ordered HfNbSe1.5S0.5Te2 (space group P1) by PBEsol+DMFT -> largest long-lived d-shell local moment in the paramagnetic state 0.277 μB, instantaneous d-shell moment (maximum over sites) 1.749 μB, quasiparticle mass renormalization 1.145
Ga2NP (space group Cm) by HSE06 hybrid DFT -> volume per atom 15.5 Å3/atom
TiPd2O6 (space group P-31m) by SG4 -> volume per atom 10.2 Å3/atom
Ta3NbC2N2 (space group P-6m2), neutral C vacancy, 32-atom cell by DFT (PBEsol) -> average DOS within approximately ±0.4 eV of the Fermi level 0.437 states/eV per atom